First-principles data

Formula & Symmetry & Theory & Result \\
\hline
FeO$_{4}$Rb$_{3}$ & No. 112 & PBE & calculated density 3.61 g cm⁻³; energy relative to the most stable decomposition products 18 meV atom⁻¹; E$_{coh}$ 3.84 eV atom⁻¹ \\
Fe$_{3}$Os$_{2}$Sb$_{5}$Ta$_{5}$ & No. 44 & PBE & calculated density 12.22 g cm⁻³; energy relative to the most stable decomposition products 20 meV atom⁻¹; E$_{coh}$ 5.95 eV atom⁻¹ \\
Cs$_{3}$Fe$_{3}$O$_{10}$Se$_{2}$ & No. 5 & PBE & calculated density 3.45 g cm⁻³; energy relative to the most stable decomposition products 5 meV atom⁻¹; E$_{coh}$ 4.29 eV atom⁻¹ \\
Cu$_{3}$Hf$_{4}$Re & No. 229 & PBE & calculated density 13.16 g cm⁻³; energy relative to the most stable decomposition products 25 meV atom⁻¹; E$_{coh}$ 5.70 eV atom⁻¹; density of states at the Fermi energy 0.70 per eV per atom \\
AsNi$_{3}$O$_{6}$ & No. 2 & r2SCAN+U & calculated density 5.55 g cm⁻³; density of states at the Fermi energy 0.06 per eV per atom \\
AuLa$_{2}$LiO$_{6}$ & No. 14 & r2SCAN & calculated density 7.65 g cm⁻³; energy relative to the most stable decomposition products 9 meV atom⁻¹; E$_{coh}$ 5.29 eV atom⁻¹ \\
CrN$_{4}$Sc$_{2}$Ta & No. 194 & r2SCAN & calculated density 7.60 g cm⁻³; energy relative to the most stable decomposition products -11 meV atom⁻¹; E$_{coh}$ 6.54 eV atom⁻¹; density of states at the Fermi energy 0.03 per eV per atom \\
Cr$_{3}$O$_{8}$Os & No. 47 & r2SCAN & calculated density 6.64 g cm⁻³; E$_{coh}$ 5.35 eV atom⁻¹; density of states at the Fermi energy 0.38 per eV per atom \\